HSE06 + Boltzmann transport with a constant relaxation time gives heazlewoodite-type trinickel diselenide (relaxed using the r2SCAN functional) (remark: the same calculation in r2SCAN missed its lab check on Hall coefficients for a constant mean free path) a weak-field ordinary Hall coefficient at 295 K with the magnetic field along the a axis of -2.12 ×10⁻¹⁰ m³/C, an ordinary weak-field Hall coefficient at 295 K with the field along the c axis (negative for electron-like carriers) of -2.02 ×10⁻¹⁰ m³/C and a directional mean of the ordinary Hall coefficient for ωcτ ≪ 1 at 295 K (RH < 0 for electrons) of -2.08 ×10⁻¹⁰ m³/C.
PBEsol + Boltzmann transport with a constant relaxation time gives Y5S7 (C2/m) (r2SCAN-relaxed structure, b < c < a) (remark: the same calculation in r2SCAN missed its lab check on Hall coefficients for a constant mean free path; a component's sign depends on the scattering that is assumed; so anisotropic that a polycrystal's value can lie far from the mean) a directional mean of the ordinary Hall coefficient for ωcτ ≪ 1 at 295 K (RH < 0 for electrons) of -10.4 ×10⁻¹⁰ m³/C.
r2SCAN + SOC + Boltzmann transport with a constant mean free path predicts that niobium monoxide (Pm-3m) (relaxed using the r2SCAN functional) (remark: the same calculation in r2SCAN missed its lab check; the mean Hall coefficient's sign depends on the scattering that is assumed) has an ordinary low-field Hall coefficient RH at 295 K (negative for electrons) of -0.821 ×10⁻¹⁰ m³/C.
PBEsol + Boltzmann transport with a constant mean free path gives MoZrP (P-62m) (relaxed using the r2SCAN functional) (remark: the same calculation in r2SCAN missed its lab check; the mean Hall coefficient's sign depends on the scattering that is assumed; so anisotropic that a polycrystal's value can lie far from the mean) a weak-field ordinary Hall coefficient at 295 K with the magnetic field along the a axis of 6.61 ×10⁻¹⁰ m³/C, an ordinary weak-field Hall coefficient at 295 K with the field along the c axis (negative for electron-like carriers) of -1.57 ×10⁻¹⁰ m³/C and a directional mean of the ordinary Hall coefficient for ωcτ ≪ 1 at 295 K (RH < 0 for electrons) of 3.88 ×10⁻¹⁰ m³/C.
r2SCAN + Boltzmann transport with a constant mean free path predicts that tetragonal Mo2B (I4/mcm) (r2SCAN structure) (remark: this method missed its lab check; the lattice has imaginary phonons at 295 K in one or more functionals) has a weak-field ordinary Hall coefficient at 295 K with the magnetic field along the a axis of -1.60 ×10⁻¹⁰ m³/C, an ordinary weak-field Hall coefficient at 295 K with the field along the c axis (negative for electron-like carriers) of -0.194 ×10⁻¹⁰ m³/C and a directional mean of the ordinary Hall coefficient for ωcτ ≪ 1 at 295 K (RH < 0 for electrons) of -1.13 ×10⁻¹⁰ m³/C.
LAK + Boltzmann transport with a constant mean free path predicts that Nb2Se (C2/m) (r2SCAN-relaxed structure, b < c < a) (remark: the same calculation in r2SCAN missed its lab check) has a directional mean of the ordinary Hall coefficient for ωcτ ≪ 1 at 295 K (RH < 0 for electrons) of -6.47 ×10⁻¹⁰ m³/C.
PBEsol + Boltzmann transport with a constant mean free path predicts that GaZnY (P63/mmc) (relaxed using the r2SCAN functional) (remark: the same calculation in r2SCAN missed its lab check; a component's sign depends on the scattering that is assumed) has a weak-field ordinary Hall coefficient at 295 K with the magnetic field along the a axis of 1.66 ×10⁻¹⁰ m³/C, an ordinary weak-field Hall coefficient at 295 K with the field along the c axis (negative for electron-like carriers) of -0.354 ×10⁻¹⁰ m³/C and a directional mean of the ordinary Hall coefficient for ωcτ ≪ 1 at 295 K (RH < 0 for electrons) of 0.987 ×10⁻¹⁰ m³/C.
LAK + Boltzmann transport with a constant relaxation time predicts that Sn4Rh (I41/acd) (relaxed using the r2SCAN functional) (remark: the same calculation in r2SCAN missed its lab check on Hall coefficients for a constant mean free path; a component's sign depends on the scattering that is assumed) has a weak-field ordinary Hall coefficient at 295 K with the magnetic field along the a axis of 6.25 ×10⁻¹⁰ m³/C, an ordinary weak-field Hall coefficient at 295 K with the field along the c axis (negative for electron-like carriers) of 3.15 ×10⁻¹⁰ m³/C and a directional mean of the ordinary Hall coefficient for ωcτ ≪ 1 at 295 K (RH < 0 for electrons) of 5.22 ×10⁻¹⁰ m³/C.
LAK + Boltzmann transport with a constant mean free path predicts that HfAg (P4/nmm) (r2SCAN structure) (remark: the same calculation in r2SCAN missed its lab check; a component's sign depends on the scattering that is assumed) has a weak-field ordinary Hall coefficient at 295 K with the magnetic field along the a axis of 1.69 ×10⁻¹⁰ m³/C, an ordinary weak-field Hall coefficient at 295 K with the field along the c axis (negative for electron-like carriers) of 0.769 ×10⁻¹⁰ m³/C and a directional mean of the ordinary Hall coefficient for ωcτ ≪ 1 at 295 K (RH < 0 for electrons) of 1.38 ×10⁻¹⁰ m³/C.
r2SCAN + SOC + Boltzmann transport with a constant relaxation time gives TlMgY (P-62m) (relaxed using the r2SCAN functional) (remark: the same calculation in r2SCAN missed its lab check on Hall coefficients for a constant mean free path; the mean Hall coefficient's sign depends on the scattering that is assumed; so anisotropic that a polycrystal's value can lie far from the mean) a weak-field ordinary Hall coefficient at 295 K with the magnetic field along the a axis of -101 ×10⁻¹⁰ m³/C, an ordinary weak-field Hall coefficient at 295 K with the field along the c axis (negative for electron-like carriers) of 139 ×10⁻¹⁰ m³/C and a directional mean of the ordinary Hall coefficient for ωcτ ≪ 1 at 295 K (RH < 0 for electrons) of -20.8 ×10⁻¹⁰ m³/C.
r2SCAN + SOC + Boltzmann transport with a constant mean free path gives PtHfSi (Pnma) (after r2SCAN structural relaxation, unit cell with b < a < c) (remark: the same calculation in r2SCAN missed its lab check; its Fermi surface is small, so slight doping could change this greatly; the mean Hall coefficient's sign depends on the scattering that is assumed) a weak-field ordinary Hall coefficient at 295 K with the magnetic field along the a axis of -131 ×10⁻¹⁰ m³/C, an initial slope dρ_H/dB of the ordinary Hall resistivity for B ∥ b at 295 K (negative if electron-like) of 87.5 ×10⁻¹⁰ m³/C, an ordinary weak-field Hall coefficient at 295 K with the field along the c axis (negative for electron-like carriers) of 87.2 ×10⁻¹⁰ m³/C and a directional mean of the ordinary Hall coefficient for ωcτ ≪ 1 at 295 K (RH < 0 for electrons) of 14.6 ×10⁻¹⁰ m³/C.
r2SCAN + SOC + Boltzmann transport with a constant relaxation time predicts that Ga4Cr (Im-3m) (relaxed using the r2SCAN functional) (remark: the same calculation in r2SCAN missed its lab check on Hall coefficients for a constant mean free path; the mean Hall coefficient's sign depends on the scattering that is assumed; may not be converged) has an ordinary low-field Hall coefficient RH at 295 K (negative for electrons) of -6.40 ×10⁻¹⁰ m³/C.
PBEsol + Boltzmann transport with a constant mean free path predicts that Al5Mo (P6322) (relaxed using the r2SCAN functional) (remark: the same calculation in r2SCAN missed its lab check; a component's sign depends on the scattering that is assumed) has a weak-field ordinary Hall coefficient at 295 K with the magnetic field along the a axis of -4.94 ×10⁻¹⁰ m³/C, an ordinary weak-field Hall coefficient at 295 K with the field along the c axis (negative for electron-like carriers) of 0.246 ×10⁻¹⁰ m³/C and a directional mean of the ordinary Hall coefficient for ωcτ ≪ 1 at 295 K (RH < 0 for electrons) of -3.21 ×10⁻¹⁰ m³/C.
PBEsol + Boltzmann transport with a constant mean free path predicts that InPdCa (Pnma) (after r2SCAN structural relaxation, unit cell with b < a < c) (remark: the same calculation in r2SCAN missed its lab check; a component's sign depends on the scattering that is assumed; so anisotropic that a polycrystal's value can lie far from the mean) has a weak-field ordinary Hall coefficient at 295 K with the magnetic field along the a axis of 3.55 ×10⁻¹⁰ m³/C, an initial slope dρ_H/dB of the ordinary Hall resistivity for B ∥ b at 295 K (negative if electron-like) of -0.259 ×10⁻¹⁰ m³/C, an ordinary weak-field Hall coefficient at 295 K with the field along the c axis (negative for electron-like carriers) of 2.33 ×10⁻¹⁰ m³/C and a directional mean of the ordinary Hall coefficient for ωcτ ≪ 1 at 295 K (RH < 0 for electrons) of 1.87 ×10⁻¹⁰ m³/C.
LAK + Boltzmann transport with a constant relaxation time predicts that PdSn (Pnma) (r2SCAN structure, axes b < a < c) (remark: the same calculation in r2SCAN missed its lab check on Hall coefficients for a constant mean free path; a component's sign depends on the scattering that is assumed) has a weak-field ordinary Hall coefficient at 295 K with the magnetic field along the a axis of -0.016 ×10⁻¹⁰ m³/C, an initial slope dρ_H/dB of the ordinary Hall resistivity for B ∥ b at 295 K (negative if electron-like) of -3.91 ×10⁻¹⁰ m³/C, an ordinary weak-field Hall coefficient at 295 K with the field along the c axis (negative for electron-like carriers) of 0.192 ×10⁻¹⁰ m³/C and a directional mean of the ordinary Hall coefficient for ωcτ ≪ 1 at 295 K (RH < 0 for electrons) of -1.24 ×10⁻¹⁰ m³/C.
PBEsol + Boltzmann transport with a constant relaxation time gives RuLaGe (P4/nmm) (relaxed using the r2SCAN functional) (remark: the same calculation in r2SCAN missed its lab check on Hall coefficients for a constant mean free path; a component's sign depends on the scattering that is assumed) a weak-field ordinary Hall coefficient at 295 K with the magnetic field along the a axis of -0.564 ×10⁻¹⁰ m³/C, an ordinary weak-field Hall coefficient at 295 K with the field along the c axis (negative for electron-like carriers) of 3.88 ×10⁻¹⁰ m³/C and a directional mean of the ordinary Hall coefficient for ωcτ ≪ 1 at 295 K (RH < 0 for electrons) of 0.917 ×10⁻¹⁰ m³/C.
r2SCAN + Boltzmann transport with a constant relaxation time gives Pt2Al3 (P-3m1) (r2SCAN structure) (remark: this method missed its lab check on Hall coefficients for a constant mean free path) a weak-field ordinary Hall coefficient at 295 K with the magnetic field along the a axis of 4.60 ×10⁻¹⁰ m³/C, an ordinary weak-field Hall coefficient at 295 K with the field along the c axis (negative for electron-like carriers) of 4.86 ×10⁻¹⁰ m³/C and a directional mean of the ordinary Hall coefficient for ωcτ ≪ 1 at 295 K (RH < 0 for electrons) of 4.68 ×10⁻¹⁰ m³/C.
LAK + Boltzmann transport with a constant relaxation time gives hexagonal ReB2 (P63/mmc) (r2SCAN structure) (remark: the same calculation in r2SCAN missed its lab check on Hall coefficients for a constant mean free path; the mean Hall coefficient's sign depends on the scattering that is assumed; so anisotropic that a polycrystal's value can lie far from the mean) a weak-field ordinary Hall coefficient at 295 K with the magnetic field along the a axis of 0.822 ×10⁻¹⁰ m³/C, an ordinary weak-field Hall coefficient at 295 K with the field along the c axis (negative for electron-like carriers) of -2.47 ×10⁻¹⁰ m³/C and a directional mean of the ordinary Hall coefficient for ωcτ ≪ 1 at 295 K (RH < 0 for electrons) of -0.274 ×10⁻¹⁰ m³/C.
r2SCAN + Boltzmann transport with electron-phonon scattering predicts that L10 TiGa (P4/mmm) (remark: this method missed its lab check on Hall coefficients for a constant mean free path) has a weak-field ordinary Hall coefficient at 295 K with the magnetic field along the a axis of -1.03 ×10⁻¹⁰ m³/C, an ordinary weak-field Hall coefficient at 295 K with the field along the c axis (negative for electron-like carriers) of -0.325 ×10⁻¹⁰ m³/C, a directional mean of the ordinary Hall coefficient for ωcτ ≪ 1 at 295 K (RH < 0 for electrons) of -0.796 ×10⁻¹⁰ m³/C and a 295 K Hall mobility calculated from directional means (phonon scattering only) of 5.5 cm²/(V s).
r2SCAN + Boltzmann transport with a constant mean free path predicts that Hf2Ge (I4/mcm) (relaxed using the r2SCAN functional) (remark: this method missed its lab check; so anisotropic that a polycrystal's value can lie far from the mean) has a weak-field ordinary Hall coefficient at 295 K with the magnetic field along the a axis of 2.96 ×10⁻¹⁰ m³/C, an ordinary weak-field Hall coefficient at 295 K with the field along the c axis (negative for electron-like carriers) of 12.0 ×10⁻¹⁰ m³/C and a directional mean of the ordinary Hall coefficient for ωcτ ≪ 1 at 295 K (RH < 0 for electrons) of 5.97 ×10⁻¹⁰ m³/C.
r2SCAN + Boltzmann transport with a constant mean free path gives Cr2Ta (Fd-3m) (relaxed using the r2SCAN functional) (remark: this method missed its lab check) an ordinary low-field Hall coefficient RH at 295 K (negative for electrons) of 0.896 ×10⁻¹⁰ m³/C.
LAK + Boltzmann transport with a constant mean free path gives Ga4Nb5 (P63/mcm) (relaxed using the r2SCAN functional) (remark: the same calculation in r2SCAN missed its lab check; the mean Hall coefficient's sign depends on the scattering that is assumed) a weak-field ordinary Hall coefficient at 295 K with the magnetic field along the a axis of 7.25 ×10⁻¹⁰ m³/C, an ordinary weak-field Hall coefficient at 295 K with the field along the c axis (negative for electron-like carriers) of -12.0 ×10⁻¹⁰ m³/C and a directional mean of the ordinary Hall coefficient for ωcτ ≪ 1 at 295 K (RH < 0 for electrons) of 0.835 ×10⁻¹⁰ m³/C.
HSE06 + Boltzmann transport with a constant relaxation time gives Pd2SrP2 (I4/mmm) (relaxed using the r2SCAN functional) (remark: the same calculation in r2SCAN missed its lab check on Hall coefficients for a constant mean free path; the mean Hall coefficient's sign depends on the scattering that is assumed) a weak-field ordinary Hall coefficient at 295 K with the magnetic field along the a axis of -0.411 ×10⁻¹⁰ m³/C, an ordinary weak-field Hall coefficient at 295 K with the field along the c axis (negative for electron-like carriers) of 0.278 ×10⁻¹⁰ m³/C and a directional mean of the ordinary Hall coefficient for ωcτ ≪ 1 at 295 K (RH < 0 for electrons) of -0.182 ×10⁻¹⁰ m³/C.
r2SCAN + Boltzmann transport with a constant mean free path predicts that Pd3B (Pnma) (r2SCAN-relaxed structure, c < a < b) (remark: this method missed its lab check; the bands' parts of the mean Hall coefficient nearly cancel, so unequal scattering could change even its sign) has a weak-field ordinary Hall coefficient at 295 K with the magnetic field along the a axis of 0.648 ×10⁻¹⁰ m³/C, an initial slope dρ_H/dB of the ordinary Hall resistivity for B ∥ b at 295 K (negative if electron-like) of 1.00 ×10⁻¹⁰ m³/C, an ordinary weak-field Hall coefficient at 295 K with the field along the c axis (negative for electron-like carriers) of -5.24 ×10⁻¹⁰ m³/C and a directional mean of the ordinary Hall coefficient for ωcτ ≪ 1 at 295 K (RH < 0 for electrons) of -1.20 ×10⁻¹⁰ m³/C.
LAK + Boltzmann transport with a constant relaxation time predicts that Ni3La7 (P63mc) (relaxed using the r2SCAN functional) (remark: the same calculation in r2SCAN missed its lab check on Hall coefficients for a constant mean free path) has a weak-field ordinary Hall coefficient at 295 K with the magnetic field along the a axis of 4.99 ×10⁻¹⁰ m³/C, an ordinary weak-field Hall coefficient at 295 K with the field along the c axis (negative for electron-like carriers) of -8.64 ×10⁻¹⁰ m³/C and a directional mean of the ordinary Hall coefficient for ωcτ ≪ 1 at 295 K (RH < 0 for electrons) of 0.444 ×10⁻¹⁰ m³/C.
r2SCAN + Boltzmann transport with a constant mean free path gives Sn2CuBa (Cmcm) (r2SCAN-relaxed structure, c < a < b) (remark: this method missed its lab check; the bands' parts of the mean Hall coefficient nearly cancel, so unequal scattering could change even its sign; so anisotropic that a polycrystal's value can lie far from the mean) a weak-field ordinary Hall coefficient at 295 K with the magnetic field along the a axis of 3.73 ×10⁻¹⁰ m³/C, an initial slope dρ_H/dB of the ordinary Hall resistivity for B ∥ b at 295 K (negative if electron-like) of 0.327 ×10⁻¹⁰ m³/C, an ordinary weak-field Hall coefficient at 295 K with the field along the c axis (negative for electron-like carriers) of -3.68 ×10⁻¹⁰ m³/C and a directional mean of the ordinary Hall coefficient for ωcτ ≪ 1 at 295 K (RH < 0 for electrons) of 0.125 ×10⁻¹⁰ m³/C.
RPBE + Boltzmann transport with electron-phonon scattering predicts that Cu2LiSi (Fm-3m) (remark: the same calculation in r2SCAN missed its lab check on Hall coefficients for a constant mean free path) has an ordinary low-field Hall coefficient RH at 295 K (negative for electrons) of 1.35 ×10⁻¹⁰ m³/C and a phonon-limited Hall mobility μH at 295 K of 23 cm²/(V s).
RPBE + Boltzmann transport with electron-phonon scattering gives tetragonal CuZr2 (remark: the same calculation in r2SCAN missed its lab check on Hall coefficients for a constant mean free path; the lattice has imaginary phonons at 295 K in one or more functionals) a weak-field ordinary Hall coefficient at 295 K with the magnetic field along the a axis of 2.40 ×10⁻¹⁰ m³/C, an ordinary weak-field Hall coefficient at 295 K with the field along the c axis (negative for electron-like carriers) of -0.578 ×10⁻¹⁰ m³/C, a directional mean of the ordinary Hall coefficient for ωcτ ≪ 1 at 295 K (RH < 0 for electrons) of 1.41 ×10⁻¹⁰ m³/C and a 295 K Hall mobility calculated from directional means (phonon scattering only) of 5.0 cm²/(V s).
r2SCAN + Boltzmann transport with a constant mean free path gives ScOsB2 (Pnma) (r2SCAN structure, axes b < a < c) (remark: this method missed its lab check; the bands' parts of the mean Hall coefficient nearly cancel, so unequal scattering could change even its sign) a weak-field ordinary Hall coefficient at 295 K with the magnetic field along the a axis of -11.7 ×10⁻¹⁰ m³/C, an initial slope dρ_H/dB of the ordinary Hall resistivity for B ∥ b at 295 K (negative if electron-like) of 2.07 ×10⁻¹⁰ m³/C, an ordinary weak-field Hall coefficient at 295 K with the field along the c axis (negative for electron-like carriers) of 1.09 ×10⁻¹⁰ m³/C and a directional mean of the ordinary Hall coefficient for ωcτ ≪ 1 at 295 K (RH < 0 for electrons) of -2.85 ×10⁻¹⁰ m³/C.
PBEsol + Boltzmann transport with a constant mean free path predicts that CdPt2Sr2 (Immm) (structure optimized with r2SCAN, axes chosen so that c > b > a) (remark: the same calculation in r2SCAN missed its lab check; a component's sign depends on the scattering that is assumed) has a weak-field ordinary Hall coefficient at 295 K with the magnetic field along the a axis of -0.045 ×10⁻¹⁰ m³/C, an initial slope dρ_H/dB of the ordinary Hall resistivity for B ∥ b at 295 K (negative if electron-like) of -0.971 ×10⁻¹⁰ m³/C, an ordinary weak-field Hall coefficient at 295 K with the field along the c axis (negative for electron-like carriers) of -0.630 ×10⁻¹⁰ m³/C and a directional mean of the ordinary Hall coefficient for ωcτ ≪ 1 at 295 K (RH < 0 for electrons) of -0.549 ×10⁻¹⁰ m³/C.
r2SCAN + Boltzmann transport with a constant relaxation time predicts that CaAuIn (Pnma) (r2SCAN structure, axes b < a < c) (remark: this method missed its lab check on Hall coefficients for a constant mean free path) has a weak-field ordinary Hall coefficient at 295 K with the magnetic field along the a axis of 3.75 ×10⁻¹⁰ m³/C, an initial slope dρ_H/dB of the ordinary Hall resistivity for B ∥ b at 295 K (negative if electron-like) of -5.62 ×10⁻¹⁰ m³/C, an ordinary weak-field Hall coefficient at 295 K with the field along the c axis (negative for electron-like carriers) of -2.91 ×10⁻¹⁰ m³/C and a directional mean of the ordinary Hall coefficient for ωcτ ≪ 1 at 295 K (RH < 0 for electrons) of -1.59 ×10⁻¹⁰ m³/C.
LAK + Boltzmann transport with a constant relaxation time gives Rh2Ta (Pnma) (after r2SCAN structural relaxation, unit cell with b < a < c) (remark: the same calculation in r2SCAN missed its lab check on Hall coefficients for a constant mean free path) a weak-field ordinary Hall coefficient at 295 K with the magnetic field along the a axis of 5.85 ×10⁻¹⁰ m³/C, an initial slope dρ_H/dB of the ordinary Hall resistivity for B ∥ b at 295 K (negative if electron-like) of 12.2 ×10⁻¹⁰ m³/C, an ordinary weak-field Hall coefficient at 295 K with the field along the c axis (negative for electron-like carriers) of 21.7 ×10⁻¹⁰ m³/C and a directional mean of the ordinary Hall coefficient for ωcτ ≪ 1 at 295 K (RH < 0 for electrons) of 13.3 ×10⁻¹⁰ m³/C.